DFT results

[r2SCAN-L] tantalum rhenium telluride Ta4ReTe10 [Cm]: DOS within ~0.4 eV of EF = 0.496 states/eV per atom
[PBEsol] MgV2S4 [Fd-3m]: DOS within ~0.4 eV of EF = 0.763 states/eV per atom, degree of spin polarisation around EF = 95.92 %, maximum atom-resolved spin moment = 1.833 Bohr magnetons
[r2SCAN] Fe2Pd3Au intermetallic [P4/mmm], spins alternating (110) planes: DOS within ~0.4 eV of EF = 0.859 states/eV per atom, maximum atom-resolved spin moment = 3.268 Bohr magnetons
[LDA] Nb5Ir7 [Pmm2], +1.2% biaxial strain in the (001) plane: DOS within ~0.4 eV of EF = 0.851 states/eV per atom
[HSE06] UAu2 intermetallic [Cmmm], +1% biaxial strain in the (001) plane: DOS within ~0.4 eV of EF = 0.592 states/eV per atom, elastic strain energy = 3.490 meV/atom, mean biaxial stress (tension positive) = 2.681 GPa
[BEEF-vdW] tungsten germanide W5Ge3 [I4/mcm], +4.5% shear strain between [100] and [001]: DOS within ~0.4 eV of EF = 0.618 states/eV per atom
[r2SCAN-L] MgCd3Nb4Bi4 intermetallic [Amm2] (remark: doubtful): DOS within ~0.4 eV of EF = 0.510 states/eV per atom
[r2SCAN] Y2Zn17 intermetallic [R-3m], +2.4% biaxial strain in the (0001) plane: DOS within ~0.4 eV of EF = 0.238 states/eV per atom, elastic strain energy = 10.82 meV/atom, mean biaxial stress (tension positive) = 4.707 GPa
[TASK] S2Se [Pa-3]: DOS within ~0.4 eV of EF = 0.272 states/eV per atom
[TM] Ni5Cu3In4 intermetallic [P3m1], at 8 GPa: DOS within ~0.4 eV of EF = 0.529 states/eV per atom
[r2SCAN+rVV10] BaMg6Ag2Au2 intermetallic [Amm2]: DOS within ~0.4 eV of EF = 0.486 states/eV per atom
[r2SCAN] Ir6ZnAl5 intermetallic [Cmmm]: DOS within ~0.4 eV of EF = 0.120 states/eV per atom
[LDA] Ga3In3PSb5 [Pmm2], -3.6% biaxial strain in the (001) plane: DOS within ~0.4 eV of EF = 0.380 states/eV per atom
[vdW-DF2] Al4Co4NbTaTi2 [Cm]: DOS within ~0.4 eV of EF = 0.779 states/eV per atom
[rev-vdW-DF2] MoNb3Se2Te6 [P3m1], -1.5% uniaxial strain along [1-100]: DOS within ~0.4 eV of EF = 0.691 states/eV per atom, elastic strain energy = 1.601 meV/atom, σ_uniaxial (tensile > 0) = -1.203 GPa
[OFR2] Ba2SrY3Ag3Sn3 [Imm2]: DOS within ~0.4 eV of EF = 0.568 states/eV per atom
[r2SCAN+rVV10] HfTiAsSb [P3m1], P3m1 order with 25% unlike pairs: DOS within ~0.4 eV of EF = 0.566 states/eV per atom
[LDA] Cr4AlGa intermetallic [P4/nmm]: DOS within ~0.4 eV of EF = 0.795 states/eV per atom
[r2SCAN+rVV10] La2Pt8NiPd intermetallic [P6/mmm]: DOS within ~0.4 eV of EF = 0.673 states/eV per atom, ΔE vs. P-6m2 order = -18.20 meV/atom
[MGGAC] ruthenium cobalt nickel silicide RuCo2Ni2Si10 [R3m], at 3 GPa: DOS within ~0.4 eV of EF = 0.245 states/eV per atom
[SOGGA] nickel palladium boride NiPd7B4 [Cm], -1.6% uniaxial strain along [001]: DOS within ~0.4 eV of EF = 0.294 states/eV per atom
[BLYP] SeTeZr [P1], P1 order with 58% unlike pairs: DOS within ~0.4 eV of EF = 0.269 states/eV per atom
[OFR2] SrCa2Ni9 [R-3m] (remark: doubtful: the average over energy may be far from the value at the Fermi level itself, and can even change the other way): DOS within ~0.4 eV of EF = 1.030 states/eV per atom
[mBEEF] silver gold indium antimonide AgAu5In4Sb4 [P-1], +1% biaxial strain in the (100) plane: DOS within ~0.4 eV of EF = 0.377 states/eV per atom